Computed values

Within r2SCAN, an In atom (bonded to 5 O; to 6 O without the defect; 3.61 Å from the defect) at an O vacancy (charge +2; the missing O was bonded to 2 In and 2 Ga; nearest metals Ga at 2.2 Å, Ga at 2.3 Å, In at 2.3 Å, In at 2.4 Å and Ga at 3.6 Å) in amorphous In-Ga-O with In:Ga = 3:1 (remark: not checked against measurements; a learned potential made the glass; without the cell's charged background, about 0.2 eV higher per unit of positive charge; with the core hole its sign may differ) is found to have an In 1s BE shift (initial state only) vs. mean In BE of the defect-free film of 0.12 eV and an initial-state In 1s core-level binding energy shift relative to the same atom in the defect-free structure of 0.09 eV.
Within r2SCAN, an In atom (bonded to 5 O and 1 H; to 5 O without the defect; 2.02 Å from the defect) at interstitial H (charge -1; as H on metal; nearest metals Zn at 1.6 Å, In at 2.0 Å, Zn at 2.4 Å, Zn at 2.7 Å and Zn at 3.1 Å) in amorphous In-Zn oxide (In:Zn = 1:1) (remark: not checked against measurements; a learned potential made the glass; usually not the lowest form at this charge; includes a lasting rearrangement of the glass; without the cell's charged background, about 0.2 eV higher per unit of positive charge; with the core hole its sign may differ) is found to have an In 1s BE shift (initial state only) vs. mean In BE of the defect-free film of -0.20 eV and an initial-state In 1s core-level binding energy shift relative to the same atom in the defect-free structure of -0.15 eV.
Within r2SCAN, an In atom (neighbours O at 2.15, 2.23, 2.33, 2.34, 2.51 and 2.56 Å; H at 1.73 Å; nearest metal Zn at 3.29 Å; 1.73 Å from the defect) at an O vacancy with one H 2.8 Å away (charge -1; as H on metal; the missing O was bonded to 3 In; the metals nearest to the vacant site are In at 1.5 Å, In at 1.9 Å, In at 2.3 Å, In at 2.8 Å and In at 3.4 Å) in amorphous In-Zn oxide (In:Zn = 5:1) (remark: not checked against measurements; a learned potential made the glass; metals trap two of the electrons, and in HSE06 such forms are almost never as stable as charge +1; without the cell's charged background, about 0.2 eV higher per unit of positive charge; with the core hole its sign may differ) is found to have an In 1s BE shift (initial state only) vs. mean In BE of the defect-free film of 0.22 eV and an initial-state In 1s core-level binding energy shift relative to the same atom in the defect-free structure of -0.36 eV.
An In atom (bonded to 4 O; to 5 O without the defect; 2.50 Å from the defect) at an O vacancy holding one H (charge +1; as H on metal; the missing O was bonded to 2 In and 2 Zn; nearest metals Zn at 1.9 Å, Zn at 1.9 Å, In at 2.1 Å, In at 2.5 Å and Zn at 3.7 Å) in amorphous In-Ga-Zn oxide (In:Ga:Zn = 3:1:1) was studied in r2SCAN (remark: not checked against measurements; a learned potential made the glass; without the cell's charged background, about 0.2 eV higher per unit of positive charge; with the core hole its sign may differ), where its In 1s BE shift (initial state only) vs. mean In BE of the defect-free film equals -0.05 eV and its initial-state In 1s core-level binding energy shift relative to the same atom in the defect-free structure equals 0.05 eV.
Within r2SCAN, an In atom (bonded to 6 O; to 5 O without the defect; 2.72 Å from the defect) at interstitial H (charge -1; as a hydroxyl; nearest metals Zn at 2.5 Å, Zn at 2.6 Å, Zn at 2.6 Å, Ga at 2.7 Å and In at 2.7 Å) in amorphous In-Ga-Zn-O (In:Ga:Zn = 2:1:3) (remark: not checked against measurements; a learned potential made the glass; it may ionize in a larger cell; metals trap two of the electrons, and in HSE06 such forms are almost never as stable as charge +1; without the cell's charged background, about 0.2 eV higher per unit of positive charge; with the core hole its sign may differ) is found to have an In 1s BE shift (initial state only) vs. mean In BE of the defect-free film of 0.08 eV and an initial-state In 1s core-level binding energy shift relative to the same atom in the defect-free structure of 0.05 eV.